{"formula": "maldonite (Au2Bi)", "case": "(111)-oriented surface", "xc": "PET-MAD", "MLIP transition-state energy for H2O dissociation on MLIP-relaxed structures [eV]": 1.27, "machine learning force field (MLFF) energy of nondissociative H2O adsorption at MLFF-relaxed geometries [eV]": -0.24, "MLIP energy of adjacent coadsorbed H2O fragments (MLIP-relaxed structures) [eV]": 0.94}
{"formula": "CoNi3B4(001)", "sg": "Amm2", "xc": "PET-MAD", "MLIP transition-state energy for H2O dissociation on MLIP-relaxed structures [eV]": 0.69, "machine learning force field (MLFF) energy of nondissociative H2O adsorption at MLFF-relaxed geometries [eV]": -0.53, "MLIP energy of adjacent coadsorbed H2O fragments (MLIP-relaxed structures) [eV]": 0.02}